DFT results

According to ωB97X-D3(BJ), gaseous Hf(SiH3)(OMe)3⁺ (doublet, cation of: trimethoxo(silyl)hafnium) has a Hf-Si distance of 2.996 Å, a Hf-O distance (center to ligand) of 1.891 Å, a O-Hf-O angle of 116 degrees, a smallest O-Hf-Si angle of 101 degrees and a largest O-Hf-Si angle of 102 degrees.
At the ωB97X-D3(BJ) level, the gas-phase silylation reaction HfF4 + SiH2Cl2 → Hf(SiHCl2)F3 + HF shows a Hf-Si distance (new bond in the first product) of 2.67 Å, a Hf-Si Mayer bond order (new bond in the first product) of 0.74, a Hirshfeld charge on the Hf in the first product of 0.80 e, a H-F distance (new bond in the second product) of 0.93 Å and a H-F Mayer bond order (new bond in the second product) of 0.97.
According to ωB97X-D3(BJ), the gas-phase silylation HfCl4 + SiH2Cl2 → Hf(SiHCl2)Cl3 + HCl has a Hf-Si distance (new bond in the first product) of 2.65 Å, a Hf-Si Mayer bond order (new bond in the first product) of 0.78, a Hirshfeld charge on the Hf in the first product of 0.53 e, a H-Cl distance (new bond in the second product) of 1.28 Å and a H-Cl Mayer bond order (new bond in the second product) of 0.99.
According to ωB97X-D3(BJ), the gas-phase reaction HfCp2Cl2 + SiH(OSiH3)3 → Hf(Si(OSiH3)3)Cp2Cl + HCl (second reactant: a molecular model of a hydride; surface modeled: silica) has a Hf-Si distance (new bond in the first product) of 2.66 Å, a Hf-Si Mayer bond order (new bond in the first product) of 0.85, a Hirshfeld charge on the Hf in the first product of 0.42 e, a H-Cl distance (new bond in the second product) of 1.28 Å and a H-Cl Mayer bond order (new bond in the second product) of 0.99.